Computed values

| crystal | symmetry | theory | net spin moment [μ_B/atom] |
|---|---|---|---|
| tetragonal V4Fe2O13 | P4/m | r2SCAN+U | 0.0 |